First-principles data

## LaYTe2 in R3m
r2SCAN+rVV10 results
450 nm reflectance: 20 %
550 nm reflectance: 15 %
633 nm reflectance: 34 %
650 nm reflectance: 39 %

## ZrMoGa in Imma
r²SCAN results
450 nm reflectance: 57 %
550 nm reflectance: 57 %
633 nm reflectance: 60 %
650 nm reflectance: 60 %

## tetragonal V3W2Ru in No. 123
r²SCAN results
450 nm reflectance: 58 %
550 nm reflectance: 61 %
633 nm reflectance: 61 %
650 nm reflectance: 60 %

## Nb12PtGa3 in Pmmm
r²SCAN results
450 nm reflectance: 57 %
550 nm reflectance: 63 %
633 nm reflectance: 65 %
650 nm reflectance: 65 %

## tetragonal TiCuAu in No. 107
r²SCAN results
450 nm reflectance: 43 %
550 nm reflectance: 48 %
633 nm reflectance: 50 %
650 nm reflectance: 51 %

## YZnGa5 in P4/mmm
r²SCAN results
450 nm reflectance: 71 %
550 nm reflectance: 73 %
633 nm reflectance: 77 %
650 nm reflectance: 78 %

## tetragonal BaMgIn2Al in No. 119
r²SCAN results
450 nm reflectance: 59 %
550 nm reflectance: 55 %
633 nm reflectance: 59 %
650 nm reflectance: 58 %

## rhombohedral Ni3Sn2As2 in No. 166
r²SCAN results
450 nm reflectance: 52 %
550 nm reflectance: 58 %
633 nm reflectance: 57 %
650 nm reflectance: 56 %

## orthorhombic Bi in No. 63
r2SCAN+rVV10 results
450 nm reflectance: 76 %
550 nm reflectance: 79 %
633 nm reflectance: 80 %
650 nm reflectance: 80 %

## orthorhombic CuCr2WO8 in No. 65
r2SCAN+U results
450 nm reflectance: 21 %
550 nm reflectance: 18 %
633 nm reflectance: 22 %
650 nm reflectance: 22 %

## rhombohedral Y2Au15In2 in No. 166
r²SCAN results
450 nm reflectance: 50 %
550 nm reflectance: 61 %
633 nm reflectance: 68 %
650 nm reflectance: 69 %

## tetragonal Pt2NiSn in No. 123
r²SCAN results
450 nm reflectance: 59 %
550 nm reflectance: 68 %
633 nm reflectance: 67 %
650 nm reflectance: 66 %

## rhombohedral Ca3Ni7Sn2 in No. 166
r²SCAN results
450 nm reflectance: 44 %
550 nm reflectance: 54 %
633 nm reflectance: 59 %
650 nm reflectance: 60 %

## rhombohedral BaAu9Bi2 in No. 166
r²SCAN results
450 nm reflectance: 52 %
550 nm reflectance: 56 %
633 nm reflectance: 54 %
650 nm reflectance: 55 %

## cubic Ru2CrGa in No. 225
r²SCAN results
450 nm reflectance: 61 %
550 nm reflectance: 60 %
633 nm reflectance: 59 %
650 nm reflectance: 60 %

## hexagonal Zr4InSbN2 in No. 187
r²SCAN results
450 nm reflectance: 53 %
550 nm reflectance: 55 %
633 nm reflectance: 56 %
650 nm reflectance: 57 %

## Zr8O3N2 in C2/m
r²SCAN results
450 nm reflectance: 45 %
550 nm reflectance: 46 %
633 nm reflectance: 47 %
650 nm reflectance: 47 %

## orthorhombic LaAu2Zn in No. 63
r²SCAN results
450 nm reflectance: 51 %
550 nm reflectance: 62 %
633 nm reflectance: 64 %
650 nm reflectance: 65 %

## tetragonal La2Pt4Sn3Bi in No. 115
r²SCAN results
450 nm reflectance: 39 %
550 nm reflectance: 51 %
633 nm reflectance: 53 %
650 nm reflectance: 55 %

## orthorhombic Y6ZnS4 in No. 63
r²SCAN results
450 nm reflectance: 33 %
550 nm reflectance: 50 %
633 nm reflectance: 59 %
650 nm reflectance: 59 %

## orthorhombic Au3Ga2Al in No. 59
r²SCAN results
450 nm reflectance: 71 %
550 nm reflectance: 69 %
633 nm reflectance: 67 %
650 nm reflectance: 67 %

## rhombohedral Pd2CuAu in No. 166
r²SCAN results
450 nm reflectance: 58 %
550 nm reflectance: 64 %
633 nm reflectance: 66 %
650 nm reflectance: 67 %

## tetragonal Sc4Au2O in No. 139
r²SCAN results
450 nm reflectance: 49 %
550 nm reflectance: 48 %
633 nm reflectance: 42 %
650 nm reflectance: 43 %

## Hf2CuBi in P21/m
r²SCAN results
450 nm reflectance: 44 %
550 nm reflectance: 44 %
633 nm reflectance: 46 %
650 nm reflectance: 45 %